formula & symmetry & functional & mean atomic volume [Å3/atom] \\
\hline
O6 Sn1 Ti2 & P2/c, #13 & r²SCAN+rVV10 & 11 \\
Ag3 Al1 P2 & P1, #1 & r²SCAN+rVV10 & 19 \\
Cu1 F6 Pd2 & P2$_1$/c, #14 & DFT-r2SCAN & 13 \\
TiP & Fm-3m & r²SCAN+rVV10 & 15 \\
Ir2 O7 W1 & P$\bar{1}$, #2 & r²SCAN+rVV10 & 11 \\
Ag1 As5 Si3 & P6$_3$mc, #186 & r²SCAN+rVV10 & 22 \\
Pt1 S6 Sb1 V1 & P2/m, #10 & r²SCAN+rVV10 & 20 \\
C3 Ca2 O1 Sr1 & Pnma, #62 & DFT-r2SCAN & 16 \\